At the PBE+D3(BJ) level, WSTe (space group P-6m2) (P3m1 order with 30% unlike pairs) shows an energy measured from that of the P-3m1 ordering with an unlike-pair fraction of 10% of 4.713 meV per atom.